Simulation summary

gaseous HCOOMe, name: methyl formate / ωB97M-V//ωB97X-D3(BJ) / vertical ionization energy: 11.03 eV / adiabatic ionisation potential (AIP): 10.65 eV
bare Ru(0001) slab, pentakis(dimethylamido)tantalum adsorbed on a full inhibitor layer of acetylacetone (enol) (bound by Hacac → C5H7O2* + ½ H2; 2.5 per nm²), 1.57 nm² slab cell, gas phase at 10 Pa / transition-state theory on rev-vdW-DF2//r2SCAN+rVV10 (remark: not checked against measurements; with estimated vibrations) / log10 of the equilibrium fractional coverage by the intact molecule at 250 °C, ignoring reactions: -7.9
bare W(110) slab, reaction Hf(NMe2)4 → C8H23HfN4* + H* (by C-H scission; Hf(NMe2)4 = tetrakis(dimethylamido)hafnium) at a full inhibitor layer of butyl(dimethylamino)dimethylsilane (bound by SiMe2(nBu)(NMe2) → SiC8H20N* + ½ H2; 2.0 per nm²), less one molecule per cell,, 1.48 nm² slab cell, gas phase at 10 Pa / transition-state theory on rev-vdW-DF2//r2SCAN+rVV10 (remark: not checked against measurements; assumes that the H is carried off; other bonds change too; with estimated vibrations) / log10 of the net rate per site in s⁻¹ at 150 °C, for this reaction in the absence of competing ones: -6.6 / log10 of the net rate per site in s⁻¹ at 250 °C, for this reaction in the absence of competing ones: -6.7 / log10 of the net rate per site in s⁻¹ at 350 °C, for this reaction in the absence of competing ones: -6.7
α-quartz silica [No. 154], B interstitial defect (B(i)), q = +2, S = 1/2, approximately C1 symmetry / DD-PBE0 on HSE06 geometries (remark: this charge is never the stable one) / total net spin on boron atoms: 0.74 electrons / total net spin on oxygen atoms: 0.24 electrons / total net spin on silicon atoms: 0.03 electrons
amorphous HfO2 with 6.7 OH per nm², Cl atom (bonded to Mo; one of 2 alike) of intact adsorbed MoOCl4, coverage 0.84 per nm² / r2SCAN ΔSCF on r2SCAN+rVV10 geometries (remark: its lab check passed, but had no case like this; one small patch, and a learned potential made the glass; at best metastable, as a reacted form is lower; a bond of the surface opens; less sure, as electrons probably drifted into a level that the hole pulls down) / BE(Cl 2p3/2) relative to E_vac of the surface prior to adsorption (single-line experimental calibration): 203.29 eV
cubic Y2O3 [Ia-3], vacancy of O next to a vacancy of O, charge -1, spin 1/2, about C2 symmetry, nucleus: O with 4 Y at 2.24 to 2.29 Å, 4.29 Å from the atom with the most spin, mean of 2 alike / HSE06 / Np↑ − Np↓ in the atom's PAW sphere: 0.006 electrons
ordered Hf0.5Zr0.5O2 [No. 7], H interstitial defect (H(i)), total magnetization (μB): 1 for q = 0, 0 for q = -1 / DD-r2SCAN (remark: one charge is never the lowest (negative U); a lower electronic state was found; the host also self-traps holes; such values missed their lab check) / vertical emission energy for radiative capture of a hole by the defect in charge state -1: 1.02 eV
180° domain wall on the (31-40) plane in wurtzite GaN, IDB* with kinks 3.5 u.c. apart, migration step = shift of the existing kinks, +2% biaxial strain ⊥ c / LDA on r2SCAN+rVV10 geometries (remark: not checked against measurements) / domain wall formation energy (DWE): 342 mJ/m² / ΔE‡ for a one-step displacement of the whole domain wall, per wall area: 134.1 mJ/m²